DFT results

Formula	Symmetry	Functional	Bulk modulus K [GPa]
gallium rhodium oxide (GaRhO3)	P6_3/mmc	DFT (r2SCAN)	233